DFT results

rev-vdW-DF2//r²SCAN+rVV10 predicts that the reaction Ru(EtCp)(NC4H4) → Ru(NC4H4)* + EtCp* (Ru(EtCp)(NC4H4) = (ethylcyclopentadienyl)(pyrrolyl)ruthenium) on hydroxylated monoclinic ZrO2(-111), with 4.5 bridging OH per nm² (1.33 nm² cell) (remark: not checked against measurements) has a reaction energy (from the separated reactants to the adsorbed products) of 1.38 eV.
optB88-vdW//r²SCAN+rVV10 gives the reaction N-H* + RuCp2 → N-Ru(C5H5)* + CpH (RuCp2 = bis(cyclopentadienyl)ruthenium) on AlN(0001) with every outermost Al atom capped, 75% by NH2 and 25% by NH3 (1.00 nm² supercell) (remark: not checked against measurements; the polar slab has an unscreened field) a reaction energy (from the separated reactants to the separated products) of 1.00 eV.